Simulation summary

DFT (LDA) gives a (112̄0)-oriented CaCu₂As₂ surface (P3̄m1) (6.0 Å film) (remark: doubtful: it includes the strain energy of another functional's geometry) a γ_surf of 0.95 J m⁻².
HSE12+SOC gives a (100)-oriented MgLaZn₂In surface (I4̄m2) (8.8 Å film) (remark: doubtful: it includes the strain energy of another functional's geometry) a γ_surf of 1.07 J m⁻².
vdW-DF3-opt1 gives a (101̄0)-oriented BaTiV₂O₈ surface (P3̄m1) (9.5 Å film) (remark: doubtful: it includes the strain energy of another functional's geometry) a γ_surf of 1.23 J m⁻².
HSEsol gives a (100)-oriented MgCdS₂ surface (Pna2₁) (10.6 Å film) (remark: doubtful: it includes the strain energy of another functional's geometry) a γ_surf of 0.51 J m⁻².
PET-MAD-S 1.6 (machine-learned potential) predicts that the (110) surface of Ga3PAs2 (C2221) (15.9 Å film) has a γ_surf of 1.19 J m⁻².
WC gives a (001)-oriented MnFe₂ surface (Fmmm) (17.9 Å film) (remark: doubtful: it includes the strain energy of another functional's geometry) a γ_surf of 2.92 J m⁻².
HISS gives a (100)-oriented SrZnSb₂ surface (I4/mmm) (4.4 Å film) (remark: doubtful: it includes the strain energy of another functional's geometry) a γ_surf of 0.42 J m⁻².
r2SCAN+D3(BJ)-ATM predicts that a (112̄0)-oriented Ti₄C₂SSe surface (P6̄m2) (6.4 Å film) has a γ_surf of 2.44 J m⁻².
DFT-PBEsol predicts that the (001) surface of SrCa4Ag2 (P21/m) (8.2 Å film) has a γ_surf of 0.55 J m⁻².
DFT (r2SCAN) predicts that a (112̄0)-oriented TlGeSbBr₆ surface (P312) (3.6 Å film) has a γ_surf of 0.13 J m⁻².
DFT-PBEsol predicts that a (110)-oriented Nb₃Ni₂ surface (I4/mmm) (9.0 Å film) has a γ_surf of 2.29 J m⁻².
r2SCAN+rVV10 gives a (110)-oriented MgScNiCu surface (F4̄3m) (4.4 Å film) a γ_surf of 1.45 J m⁻².